Within r²SCAN+U, potassium vanadyl phosphate (KVO(PO4)) [No. 19] is found to have a magnetic polarization J of 0.099 T.
Sr2PtZnN [No. 11] was studied in r2SCAN meta-GGA, where its average QTAIM charge of Sr equals 1.42 e, its average QTAIM charge of Pt equals -1.46 e, its average QTAIM charge of Zn equals 0.37 e and its average QTAIM charge of N equals -1.74 e.
Within r2SCAN meta-GGA, NbNiRhGa [No. 119] is found to have an Im ε_inter at ħω = 0.5 eV of 31, an Im ε_inter at ħω = 0.75 eV of 33, an Im ε_inter at ħω = 1 eV of 41, an Im ε_inter at ħω = 1.25 eV of 39, an Im ε_inter at ħω = 1.5 eV of 31 and an Im ε_inter at ħω = 2 eV of 28.
Within r²SCAN+U, Na2CrTi3(PO4)6 [No. 1] is found to have a total magnetic moment per atom of 0.1 μ_B/atom.
Within r2SCAN meta-GGA, HfZr3 [No. 194] (remark: metallic, and in good metals electrons carry most of the heat) is found to have a B/G ratio of 2.12, a longitudinal sound velocity of 4.47 km/s, a S-wave velocity VS of 2.40 km/s, a mean sound speed of 2.68 km/s, a Debye characteristic temperature of 280 K and a minimum lattice thermal conductivity of 0.63 W m-1 K-1.
Within r²SCAN+U+rVV10, Pb2VCl6 [No. 148] is found to have an energy separation to the next valence band of the same spin of 0.00 eV.
Within r²SCAN+rVV10, sodium diselenide (Na2Se2) [No. 189] is found to have an in-plane (ab) hole effective mass of 1.9 m_e and a hole effective mass along c of 0.62 m_e.
Within r²SCAN+rVV10 shifted to the HSE06 gap, Na2In2SnSe6 [No. 12] is found to have a long-wavelength limit of the optical refractive index n∞ of 2.62, an electronic part of the relative permittivity (εel) of 6.87, a n at 589 nm of 2.95, a static electronic birefringence of 0.194, a birefringence at 589 nm of 0.383 and a photon energy at which the direct absorption coefficient reaches 1 μm⁻¹ of 2.11 eV.
Within r2SCAN meta-GGA, Mg3Au8 [No. 12] is found to have a second-order elastic constant C11 of 167 GPa, a second-order elastic constant C12 of 111 GPa, a second-order elastic constant C13 of 95.9 GPa, a second-order elastic constant C22 of 151 GPa, a second-order elastic constant C23 of 107 GPa and a second-order elastic constant C33 of 164 GPa.
Within r²SCAN+rVV10, FrZnAmSe3 [Cmcm] is found to have a spin polarization of the current of 100 %.
Within r2SCAN meta-GGA, Pd2Cu3Zn4 [No. 12] is found to have a N_4d(EF) of Pd in states/(eV·Pd atom) of 0.15, a N_3d(EF) of Cu in states/(eV·Cu atom) of 0.072 and a N_3d(EF) of Zn in states/(eV·Zn atom) of 0.007.
Within r²SCAN+U, BaLaCoTaO6 [No. 8] is found to have an energy separation to the next valence band of the same spin of 0.07 eV.
AcRh(AsO4)2 [No. 12] was studied in r²SCAN + SOC, where its spin-splitting energy ΔE (VB) equals 0.00 meV, its α (VB spin splitting) equals 0.00 eV Å, its spin splitting of the conduction band equals 0.00 meV and its SOC-induced spin-splitting parameter α (conduction band) equals 0.00 eV Å.
Within r²SCAN + SOC, CsNaHg2Br6 [No. 148] is found to have a spin-splitting energy ΔE (VB) of 0.00 meV, an α (VB spin splitting) of 0.00 eV Å, a spin splitting of the conduction band of 0.00 meV and a SOC-induced spin-splitting parameter α (conduction band) of 0.00 eV Å.
HfCu4ZnAl2 [No. 166] was studied in r2SCAN meta-GGA, where its L* equals 78, its a* equals 1, its CIELAB b* equals 1 and its chroma C* equals 2.
Within r²SCAN+rVV10, Sr3CaI2Br6 [No. 12] is found to have a formation energy from the elements of -2.2 eV/atom.